DFT results

| compound | space group | case | functional | result |
|---|---|---|---|---|
| orthorhombic Ba2Pt3PdGa4 | C222 | neutral palladium on the gallium site (site 1 of 3), periodic cell with 30 atoms | r2SCAN meta-GGA | electronic density of states near the Fermi level (within about 0.4 eV) 0.478 states/eV per atom |
| monoclinic CoCu5Al4 | C2/m | - | BEEF-vdW | electronic density of states near the Fermi level (within about 0.2 eV) 0.501 states/eV per atom; near-EF spin polarization -35.85 %; maximum site-projected spin moment 1.017 Bohr magnetons |